Crystal & Symmetry & System & Theory & Result \\
\hline
Cd2SSe & P3m1 & biaxial ε∥ = -1.2%, (0001) plane & MACE-MPA-0 (machine-learned potential) & E_strained − E_unstrained 1.960 meV per atom; ⟨σ∥⟩ (tension positive) -0.936 GPa \\
Pd7Ga3 & C2/m & -3% (001) biaxial strain, out-of-plane dimension fixed & r2SCAN & E_strained − E_unstrained 35.71 meV per atom; ⟨σ∥⟩ (tension positive) -14.22 GPa \\
CdZnS2 & P3m1 & uniaxial strain ε = -3.6% along [0001] & PBE & E_strained − E_unstrained 8.648 meV per atom; axial stress under uniaxial loading (tensile positive) -3.181 GPa \\
zinc-blende GaN & F-43m & +0.75% biaxial strain in the (001) plane & GFN1-xTB (tight binding) & E_strained − E_unstrained 0.678 meV per atom; ⟨σ∥⟩ (tension positive) 1.105 GPa \\
Nb8AsP7 & C2 & +0.75% biaxial strain in the (001) plane & PBE & E_strained − E_unstrained 2.151 meV per atom; ⟨σ∥⟩ (tension positive) 3.037 GPa \\
O3-NaCoO2 & R-3m & +2.4% [1-100] uniaxial strain, lateral dimensions fixed & PET-OMAD-S+D3(BJ) (machine-learned potential) & E_strained − E_unstrained 5.405 meV per atom; axial stress under uniaxial loading (tensile positive) 8.022 GPa \\
ZnGeN2 & P3m1 & +0.8% biaxial strain in the (10-10) plane & PET-OMAD-S+D3(BJ) (machine-learned potential) & E_strained − E_unstrained 1.434 meV per atom; ⟨σ∥⟩ (tension positive) 2.474 GPa \\
Pd2GeSi & Pmc2_1 & strained +1.8% in shear between [001] and [100] & PET-MAD-S 1.6 (machine-learned potential) & E_strained − E_unstrained 1.009 meV per atom; shearing stress (τ) 1.210 GPa \\